Calculated properties

derived from AMSET without the carriers' screening of phonons (r2SCAN's bands fitted to HSE06's, with spin-orbit coupling), and from the phonons' Boltzmann equation (r2SCAN+rVV10) run on Sr3CeS7 [Imm2] finished: peak figure of merit with electrons at 300 K for the calculated lattice = 0.015
derived from AMSET without the carriers' screening of phonons (r2SCAN's bands fitted to HSE06's, with spin-orbit coupling), and from the phonons' Boltzmann equation (r2SCAN) run on ordered CdSiAs0.5P1.5 [C2] finished: peak figure of merit with electrons at 300 K for the calculated lattice = 0.0207
derived from AMSET without the carriers' screening of phonons (r2SCAN's bands fitted to HSE06's, with spin-orbit coupling), and from the phonons' Boltzmann equation (r2SCAN+rVV10) run on MgHg2Te3 [Cc] finished: peak figure of merit with electrons at 300 K for the calculated lattice = 0.149
derived from AMSET without the carriers' screening of phonons (r2SCAN's bands fitted to HSE06's, with spin-orbit coupling), and from the phonons' Boltzmann equation (r2SCAN+rVV10) run on In2TeSe4 [I4/m] finished: peak figure of merit with electrons at 300 K for the calculated lattice = 0.076
derived from AMSET without the carriers' screening of phonons (r2SCAN's bands fitted to HSE06's, with spin-orbit coupling), and from the phonons' Boltzmann equation (r2SCAN+rVV10) run on BiScS3 [R3c] finished: peak figure of merit with electrons at 300 K for the calculated lattice = 0.0303
derived from AMSET without the carriers' screening of phonons (r2SCAN's bands fitted to HSE06's, with spin-orbit coupling), and from the phonons' Boltzmann equation (r2SCAN+rVV10) run on CdSnP2 chalcopyrite finished: peak figure of merit with electrons at 300 K for the calculated lattice = 0.0121
derived from AMSET without the carriers' screening of phonons (r2SCAN's bands fitted to HSE06's, with spin-orbit coupling), and from the phonons' Boltzmann equation (r2SCAN) run on hexagonal Li2O2 finished: peak figure of merit with electrons at 300 K for the calculated lattice = 0.009
derived from AMSET without the carriers' screening of phonons (r2SCAN's bands fitted to HSE06's, with spin-orbit coupling), and from the phonons' Boltzmann equation (r2SCAN+rVV10) run on Ag3CuIn4Te8 [P-4] finished: peak figure of merit with electrons at 300 K for the calculated lattice = 0.095
derived from AMSET without the carriers' screening of phonons (r2SCAN's bands fitted to HSE06's, with spin-orbit coupling), and from the phonons' Boltzmann equation (r2SCAN) run on orthorhombic MgGeN2 [Pna21] finished: peak figure of merit with electrons at 300 K for the calculated lattice = 0.002
derived from AMSET without the carriers' screening of phonons (r2SCAN's bands fitted to HSE06's, with spin-orbit coupling), and from the phonons' Boltzmann equation (r2SCAN+rVV10) run on ordered Hg0.2Cd0.8Se [R3m] finished: peak figure of merit with electrons at 300 K for the calculated lattice = 0.0581
derived from AMSET without the carriers' screening of phonons (r2SCAN's bands fitted to HSE06's, with spin-orbit coupling), and from the phonons' Boltzmann equation (r2SCAN) run on Cd2OS [I-42d] finished: peak figure of merit with electrons at 300 K for the calculated lattice = 0.0129
derived from AMSET without the carriers' screening of phonons (r2SCAN's bands fitted to HSE06's, with spin-orbit coupling), and from the phonons' Boltzmann equation (r2SCAN+rVV10) run on ordered CdTe0.25Se0.75 [Pmm2] finished: peak figure of merit with electrons at 300 K for the calculated lattice = 0.0212
derived from AMSET without the carriers' screening of phonons (r2SCAN's bands fitted to HSE06's, with spin-orbit coupling), and from the phonons' Boltzmann equation (r2SCAN+rVV10) run on PbLa2Te4 [C2/m] finished: peak figure of merit with electrons at 300 K for the calculated lattice = 0.105
derived from AMSET without the carriers' screening of phonons (r2SCAN's bands fitted to HSE06's, with spin-orbit coupling), and from the phonons' Boltzmann equation (r2SCAN+rVV10) run on Ag2CdSiTe4 [I-42m] finished: peak figure of merit with electrons at 300 K for the calculated lattice = 0.163
derived from AMSET without the carriers' screening of phonons (r2SCAN's bands fitted to HSE06's, with spin-orbit coupling), and from the phonons' Boltzmann equation (r2SCAN+rVV10) run on Ag2ZnSiTe4 [I-4] finished: peak figure of merit with electrons at 300 K for the calculated lattice = 0.267
derived from AMSET without the carriers' screening of phonons (r2SCAN's bands fitted to HSE06's, with spin-orbit coupling), and from the phonons' Boltzmann equation (r2SCAN+rVV10) run on ordered ZnSe0.75S0.25 [I-42m], temperature: 300 finished: peak figure of merit with electrons at 300 K for the calculated lattice = 0.005
derived from AMSET without the carriers' screening of phonons (r2SCAN's bands fitted to HSE06's, with spin-orbit coupling), and from the phonons' Boltzmann equation (r2SCAN+rVV10) run on ordered SrSe0.25S0.75 [C2/m] finished: peak figure of merit with electrons at 300 K for the calculated lattice = 0.018
derived from AMSET without the carriers' screening of phonons (r2SCAN's bands fitted to HSE06's, with spin-orbit coupling), and from the phonons' Boltzmann equation (r2SCAN+rVV10) run on PbSc2Te4 [C2/m] finished: peak figure of merit with electrons at 300 K for the calculated lattice = 0.191
derived from AMSET without the carriers' screening of phonons (r2SCAN's bands fitted to HSE06's, with spin-orbit coupling), and from the phonons' Boltzmann equation (r2SCAN) run on GeSe2 [Fdd2] finished: peak figure of merit with electrons at 300 K for the calculated lattice = 0.3923